formula; case; theory; remark; result
a free-standing (011) film of 8 cation layers cut from antipolar orthorhombic (Pbca) Hf0.5Zr0.5O2; indexed on a 10.0 × 5.2 × 5.1 Å cell, Hf and Zr in alternate planes, bare; one-shot HSE06 on r²SCAN+rVV10 orbitals and geometries; "not checked against measurements; the k-mesh can miss a band edge"; "IP (surface with the higher vacuum level) 7.40 eV; ionisation energy on the lower-vacuum-level side 7.34 eV; χ (face with higher E_vac) 1.93 eV; electron affinity (E_vac − E_C), lower-E_vac surface 1.88 eV; calculated band gap (counting any surface states) 5.47 eV"
gas-phase reaction Zr(NEtMe)4 + HF → ZrF(NEtMe)3 + HNEtMe; -; transition-state theory on r²SCAN-D4//PBE0-D3(BJ); "not checked against measurements; the reactants first form a complex; the barrier from the reactants' complex may be much higher"; base-10 logarithm of the per-molecule reaction rate in s⁻¹ at 400 °C and p(co-reactant) = 100 Pa 6.3
Si₀.₅Ge₀.₅(100)-(2×1) with the dangling bond of each dimer atom saturated by one Cl; reaction BCl3 → BCl2* + Cl* (with further changes of bonds, opening one of the surface's Si-Ge bonds), 1.22 nm² cell, gas at 10 Pa; transition-state theory on rev-vdW-DF2//r²SCAN+rVV10; "this method missed its lab check on sticking probabilities; one random arrangement of the alloy"; "Arrhenius activation energy for reaction from the adsorbed state (250 °C) 1.71 eV; log10 of the surface reaction rate constant relative to the adsorbed state, k in s⁻¹, T = 250 °C -4.9; log10(forward TOF / s⁻¹) at 250 °C, without the back reaction -14.7"
a-SiBCN containing 8 at.% H (Si₂₈B₂₄N₅₄C₈H₁₀ cell); one N2 molecule, at one cell's lowest site, centred 3 Å from the nearest atom of the undisturbed glass, closest contact N to H 2.62 Å, at rest; r²SCAN+rVV10; "the glass is a bond-switching model; for the intact gas, which may also react with the glass"; "net Bader charge on the molecule -0.04 e; guest molecule bond length 1.111 angstrom; greatest distance moved by any atom of the glass 0.02 angstrom; glass-network distortion energy ΔE_dist 0.01 eV"